* CuBr₂ [Pa-3]: HSE (remark: doubtful) magnetic moment 0.3 μB/atom